First-principles data

Crystal  Space group  System  Method  Remark  Result
(110)-oriented chalcopyrite AlAgS₂ surface  I4̄2d, tetragonal  6.0 Å thick layer  DFT-PBEsol  -  electron affinity χ 4.3 eV
(112̄0)-oriented AlGa₂AsSb₂ surface  P3m1, trigonal  6.5 Å thick layer  revPBE  -  valence band maximum below the vacuum level 4.7 eV
Tl4Al4P4SbAs3  P3m1  -  DFT-r2SCAN  -  formation enthalpy -0.2 eV/atom
IrTiBr₆  C2, monoclinic  2D sheet, layer number N = 1  PBE+D3(BJ)  -  formation enthalpy -0.9 eV/atom
SnSi  Cmc2₁, orthorhombic  -  optB88-vdW  -  mean atomic volume 28 Å3/atom
TiP-type HfP  P6₃/mmc, hexagonal  -  DFT (LDA)  -  electronic density of states near the Fermi level (within about 0.4 eV) 0.283 states/eV per atom
(101̄0)-oriented YLa surface  P6₃/mmc, hexagonal  6.4 Å thick layer  DFT-r2SCAN  -  work function 3.1 eV
GeSiO₄  Pmmm, orthorhombic  Fe on the Ge site (site 1 of 2), x_Fe = 25%  DFT-PBEsol  -  lattice constant a 2.789 angstrom; unit cell dimension b 6.065 angstrom; c-axis lattice parameter 6.078 angstrom; average of the 6 shortest interatomic distances from the doping site 1.846 angstrom; volume change per atom -0.898 %
AlGa₃P₃As  R3m, rhombohedral  -  HSE06@PBE  -  calculated widest DOS gap near the Fermi level EF 1.962 eV; calculated occupied-unoccupied gap 1.962 eV
cinnabar HgTe  P3121  (10-10) surface, 6.8 Å film  SevenNet-l3i5 (machine-learned potential)  -  specific surface energy 0.1 J/m2
Hf₃Se₅Te  -  2D sheet  DFT-PBEsol  -  electron affinity χ 4.9 eV
marcasite FeS₂  Pnnm, orthorhombic  neutral Fe antisite on the S site, (001)-oriented, in-plane biaxial strain of +2%, supercell size 24 atoms  DFT-PBE  -  average outward movement of the atoms coordinating the defect site 0.013 angstrom; maximum change in position of a host atom 0.048 angstrom
CuHFCl  R3m, rhombohedral  2D sheet, 4-layer slab  PBE+D3  doubtful  work function 8.9 eV
(110)-oriented ZnTi₂Si surface  Pmmm, orthorhombic  4.5 Å thick layer  DFT-PBEsol  -  mean nearest-neighbour (NN) spacing 2.605 angstrom; separation of the film's two opposite outermost atomic planes 2.931 angstrom; minimum atomic pair distance r_min 2.520 angstrom
SnGe4  C2/m  -  MACE-MPA-0 (machine-learned potential)  -  formation enthalpy 0.0 eV/atom
Ti2MoCo2Si3  Cmcm  -  DFT-PBE  -  formation enthalpy -0.7 eV/atom